Benchmark for LaCBr (C2/m)

### Band gap
| source | value | notes |
|---|---|---|
| r2SCAN+rVV10 | 0.00 eV | calculated |
| DFT (PBEsol) | 0.00 eV | calculated |
| DFT (r2SCAN) | 0.00 eV | calculated |
| expt. | 0 eV | Gd2C2I2 type, a metal, no gap |